Computed values

crystal  symmetry  case  functional  remark  result
IrO2  P42/mnm, #136  rutile-type structure, shear on (001) along [010], other stresses relaxed  r2SCAN meta-GGA  run without spin, though a magnetic state lies lower at the highest stress  shear-induced dilatation at 36.8% shear strain -8.0 %; shear-induced dilatation at 38.5% shear strain -9.3 %
WC  P-6m2, #187  WC-type phase, under pure shear stress on (11-22) along [-1-123]  r2SCAN meta-GGA  -  shear-induced dilatation at 21% shear strain 0.9 %; shear-induced dilatation at 24.5% shear strain 1.6 %; shear-induced dilatation at 28% shear strain 2.6 %; shear-induced dilatation at 31.5% shear strain 3.8 %
CaO  Fm-3m, #225  under uniaxial tension along [111], all other stress components relaxed  r2SCAN meta-GGA  past the first instability in r2SCAN  volume change at 20% tensile strain 15.6 %; volume change at 22.5% tensile strain 18.4 %; volume change at 25% tensile strain 21.3 %; volume change at 27.5% tensile strain 24.6 %; volume change at 30% tensile strain 28.1 %; volume change at 32.5% tensile strain 31.5 %
BAs  F-43m, #216  triaxial tension, σ1 = σ2 = σ3  r2SCAN meta-GGA  -  change in volume at 0.8% average linear strain 2.4 %; change in volume at 2% average linear strain 6.1 %; change in volume at 4% average linear strain 12.5 %; change in volume at 6% average linear strain 19.1 %; change in volume at 8% average linear strain 26.0 %; change in volume at 10% average linear strain 33.1 %
VSi2  P6222, #180  C40 phase, pure shear stress on the (11-21) plane in the [-12-1-3] direction  r2SCAN meta-GGA  -  shear-induced dilatation at 1.4% shear strain 0.1 %; shear-induced dilatation at 3.5% shear strain 0.2 %; shear-induced dilatation at 7% shear strain 0.6 %; shear-induced dilatation at 10.5% shear strain 1.2 %; shear-induced dilatation at 14% shear strain 1.9 %; shear-induced dilatation at 17.5% shear strain 2.8 %
IrAl3  P63/mmc, #194  structure type Na3As, tensile axis ∥ [10-10], other σij = 0  r2SCAN meta-GGA  -  volume change at 13.1% tensile strain 6.2 %; volume change at 13.4% tensile strain 6.0 %; volume change at 13.8% tensile strain 5.9 %; volume change at 15% tensile strain 5.1 %
PtCoO2  R-3m, #166  delafossite structure, in shear on (0001) along [01-10], other stresses relaxed  r2SCAN meta-GGA  -  shear-induced dilatation at 1.4% shear strain 0.0 %; shear-induced dilatation at 3.5% shear strain 0.0 %; shear-induced dilatation at 7% shear strain -0.1 %; shear-induced dilatation at 10.5% shear strain -0.3 %; shear-induced dilatation at 14% shear strain -0.5 %; shear-induced dilatation at 17.5% shear strain -0.8 %
ZrN  Fm-3m, #225  tensile axis [100], superimposed isotropic tension held at 2 GPa, remaining stresses relaxed, with the hydrostatically expanded crystal as the stress and strain reference  r2SCAN meta-GGA  -  volume change at 1% tensile strain 0.6 %; volume change at 2.5% tensile strain 1.6 %; volume change at 5% tensile strain 3.4 %; volume change at 7.5% tensile strain 5.1 %